First-principles data

Crystal  System  Functional  Remark  Splitting energy into 2-atom + 2-atom adsorbed clusters [eV]
Ta cluster of 4 atoms on the Si(111) surface, each top Si site bearing a single CH₃  lowest form found, unreacted with the surface  rev-vdW-DF2  the same calculation in r2SCAN+rVV10 missed its lab check; includes a change of depth between the clusters; rests on an intact structure that is metastable against reacting with the surface  7.36